Simulation summary

Q: What does LDA give for an Ag2CuAl(010) slab in Cm, monoclinic (7.4 Å film)?
A: The N(E) within ~0.2 eV of EF is 0.358 states/eV per atom.

Task: estimate the r2SCAN result for a C49 ZrSi2(001) slab (5.5 Å film).
Answer: N(E) within ~0.2 eV of EF 0.473 states/eV per atom

Task: estimate the PBEsol result for epsilon-Cu3Sn in Pmmn, orthorhombic.
Answer: N(E) within ~0.2 eV of EF 0.264 states/eV per atom

Q: What does PBE give for a MnP-type PdSi(010) slab (5.2 Å film)?
A: The N(E) within ~0.2 eV of EF is 0.387 states/eV per atom.

Q: What does LDA give for WMoN2 in P3m1?
A: The N(E) within ~0.2 eV of EF is 0.329 states/eV per atom, the G_VRH is 239.9 GPa, the Young's modulus (Voigt–Reuss–Hill average) is 602.9 GPa, the elastic tensor component C11 is 691.2 GPa, the elastic tensor component C12 is 261.6 GPa and the elastic tensor component C13 is 243.6 GPa.

Q: What does r2SCAN give for a simple cubic Ge(111) slab in Pm-3m, cubic (4.6 Å film) (remark: doubtful)?
A: The N(E) within ~0.2 eV of EF is 0.404 states/eV per atom.

Q: What does revPBE give for a CoNiSi2(001) slab in P2_1, monoclinic (4.5 Å film)?
A: The N(E) within ~0.2 eV of EF is 0.572 states/eV per atom.

Q: What does PBE give for a CoFe(110) slab in Pm-3m, cubic (7.9 Å film)?
A: The N(E) within ~0.2 eV of EF is 0.658 states/eV per atom, the spin polarization near EF is -54.11 % and the highest spin magnetic moment among all atomic sites is 2.846 Bohr magnetons.

Q: What does PBEsol give for a Co3Pd4(100) slab in C2/m, monoclinic (10.5 Å film)?
A: The N(E) within ~0.2 eV of EF is 1.153 states/eV per atom, the spin polarization near EF is -76.77 % and the highest spin magnetic moment among all atomic sites is 1.977 Bohr magnetons.

Q: What does PBE give for a L10 NiFe(101) slab in P4/mmm, tetragonal (8.2 Å film)?
A: The N(E) within ~0.2 eV of EF is 0.900 states/eV per atom, the spin polarization near EF is -63.91 % and the highest spin magnetic moment among all atomic sites is 2.831 Bohr magnetons.

Task: estimate the PBEsol result for MnFeGaAs in P2_1, monoclinic.
Answer: N(E) within ~0.2 eV of EF 0.661 states/eV per atom, spin polarization near EF -54.82 % and highest spin magnetic moment among all atomic sites 1.841 Bohr magnetons

Q: What does PBEsol give for a CrB-type CaSi(100) slab (13.5 Å film)?
A: The N(E) within ~0.2 eV of EF is 0.539 states/eV per atom.

Q: What does PBEsol give for a La2Rh2Cd(100) slab in P4/mbm, tetragonal (3.8 Å film)?
A: The N(E) within ~0.2 eV of EF is 0.743 states/eV per atom.

Task: estimate the BLYP result for the (11-20) surface of NbWCN in P3m1 (4.4 Å film).
Answer: N(E) within ~0.2 eV of EF 0.848 states/eV per atom

Task: estimate the PBE+D3 result for ordered InP0.5Sb0.5 in R3m, rhombohedral (remark: doubtful).
Answer: N(E) within ~0.2 eV of EF 0.045 states/eV per atom

Q: What does WC give for ordered Ga0.5Al0.5Sb in Cm, monoclinic?
A: The N(E) within ~0.2 eV of EF is 0.401 states/eV per atom.

Task: estimate the PW91 result for Heusler MnCo2Si in Fm-3m.
Answer: N(E) within ~0.2 eV of EF 0.302 states/eV per atom, Fermi velocity averaged over the Fermi surface 5.161 10⁵ m/s, spin polarization near EF 99.20 % and highest spin magnetic moment among all atomic sites 2.900 Bohr magnetons
Experiment gives it an ordered moment of 3.6 μB (L21, for Mn).

Task: estimate the PBE result for a SrLaBi(100) slab in I4/mmm, tetragonal (4.9 Å film).
Answer: N(E) within ~0.2 eV of EF 2.054 states/eV per atom

Q: What does WC give for a slab model of the (001) surface of PtCu4 (about 13 Å thick ({110} on the underlying cubic axes), with Ni for the outermost Cu)?
A: The N(E) within ~0.2 eV of EF is 1.038 states/eV per atom, the spin polarization near EF is -57.31 % and the highest spin magnetic moment among all atomic sites is 0.628 Bohr magnetons.

Q: What does r2SCAN give for a TiV3Al2C2(11-20) slab in P3m1, trigonal (7.3 Å film)?
A: The N(E) within ~0.2 eV of EF is 0.588 states/eV per atom.

Q: What does LDA give for a (110) film of Au3CuIn2 (about 8 Å thick, with Ga for the outermost In)?
A: The N(E) within ~0.2 eV of EF is 0.361 states/eV per atom.

Task: estimate the PBEsol result for CaSb2 in Cmcm, orthorhombic.
Answer: N(E) within ~0.2 eV of EF 0.334 states/eV per atom

Task: estimate the rev-vdW-DF2 result for an atomically thin sheet of TiMoTe4 in C2/m, monoclinic (2 layers).
Answer: N(E) within ~0.2 eV of EF 0.677 states/eV per atom

Task: estimate the PBEsol result for Al2AsN in Cm, monoclinic.
Answer: N(E) within ~0.2 eV of EF 0.030 states/eV per atom